{"compound": "the reaction C2H6* → C2H5* + H* on Ru(10-15)", "method": "RPBE//rev-vdW-DF2", "remark": "the reactant is unbound in this method, so this means little", "barrier height from the adsorbed reactant to the transition state [eV]": 0.67}
{"compound": "Si2H6(ads) → SiH3SiH2(ads) + H(ads) on Mo(110) at an O precoverage of 8.0 nm⁻²", "system": "surface cell area 1.12 nm²", "method": "RPBE//rev-vdW-DF2", "remark": "the layer rearranges into a higher form than its reference, and a lower one may exist; an adsorbate has partly split; an adsorbed state may be short-lived; it may split as it lands", "barrier height from the adsorbed reactant to the transition state [eV]": 0.04}